r2SCAN+U and HSE06 predicts that monoclinic VLa₂CaO₆ (space group P2₁/c) has an electronic permittivity of 4.49, an ionic permittivity of 23.9, a refractive index of 2.12, a birefringence of 0.084, a reflectance below the gap of 0.129 and an electronic polarisability of 17.2 Å³ per formula unit.